DFT results

Within DFT-r2SCAN, Mn2Se2Te (Immm) is found to have an absorption cross section per unit volume of a small sphere in water from 400 to 700 nm of 27 μm²/μm³ and an absorption cross section per unit volume of a small sphere in water from 700 to 1350 nm of 11 μm²/μm³.
Cu2Zn3 (Imma) was studied in DFT-r2SCAN, where its absorption cross section per unit volume of a small sphere in water from 400 to 700 nm equals 17 μm²/μm³ and its absorption cross section per unit volume of a small sphere in water from 700 to 1350 nm equals 2.1 μm²/μm³.
Au3FeSc4 (P4/mmm) was studied in DFT-r2SCAN, where its absorption cross section per unit volume of a small sphere in water from 400 to 700 nm equals 25 μm²/μm³ and its absorption cross section per unit volume of a small sphere in water from 700 to 1350 nm equals 7.6 μm²/μm³.
Within DFT-r2SCAN, AlAu7 (Fm-3m) is found to have an absorption cross section per unit volume of a small sphere in water from 400 to 700 nm of 25 μm²/μm³ and an absorption cross section per unit volume of a small sphere in water from 700 to 1350 nm of 2.4 μm²/μm³.
Within DFT-r2SCAN, CoGe4La2Pd3 (P4mm) is found to have an absorption cross section per unit volume of a small sphere in water from 400 to 700 nm of 20 μm²/μm³ and an absorption cross section per unit volume of a small sphere in water from 700 to 1350 nm of 7.7 μm²/μm³.
Within DFT-r2SCAN, V2CuGa (Pmmm) is found to have an absorption cross section per unit volume of a small sphere in water from 400 to 700 nm of 10 μm²/μm³ and an absorption cross section per unit volume of a small sphere in water from 700 to 1350 nm of 4.6 μm²/μm³.
LaRhP2 (R-3m) was studied in DFT-r2SCAN, where its absorption cross section per unit volume of a small sphere in water from 400 to 700 nm equals 12 μm²/μm³ and its absorption cross section per unit volume of a small sphere in water from 700 to 1350 nm equals 3.8 μm²/μm³.
SiVY (P4/nmm) was studied in DFT-r2SCAN, where its absorption cross section per unit volume of a small sphere in water from 400 to 700 nm equals 16 μm²/μm³ and its absorption cross section per unit volume of a small sphere in water from 700 to 1350 nm equals 5.1 μm²/μm³.
Within DFT-r2SCAN, Ge2PbSr2 (Cmmm) is found to have an absorption cross section per unit volume of a small sphere in water from 400 to 700 nm of 15 μm²/μm³ and an absorption cross section per unit volume of a small sphere in water from 700 to 1350 nm of 11 μm²/μm³.
Within DFT-r2SCAN, MoRh6Ti (P4/mmm) is found to have an absorption cross section per unit volume of a small sphere in water from 400 to 700 nm of 5.7 μm²/μm³ and an absorption cross section per unit volume of a small sphere in water from 700 to 1350 nm of 2.1 μm²/μm³.
Within DFT-r2SCAN, IrMgNi (Imma) is found to have an absorption cross section per unit volume of a small sphere in water from 400 to 700 nm of 16 μm²/μm³ and an absorption cross section per unit volume of a small sphere in water from 700 to 1350 nm of 3.4 μm²/μm³.
Ca2Cu4GeP3 (P-4m2) was studied in DFT-r2SCAN, where its absorption cross section per unit volume of a small sphere in water from 400 to 700 nm equals 16 μm²/μm³ and its absorption cross section per unit volume of a small sphere in water from 700 to 1350 nm equals 6.7 μm²/μm³.